DFT results

| Formula | Symmetry | System | Method | Remark | Result |
|---|---|---|---|---|---|
| MoSeTe | - | ultrathin sheet, in-plane strain: -1.2%, biaxial | Stillinger-Weber (force field) | without LO-TO splitting | top optical phonon 378 cm-1 |
| wurtzite GaAs | P63mc | -0.75% uniaxial strain along [11-20] | DFT-LDA | - | mean transverse strain 0.180 % |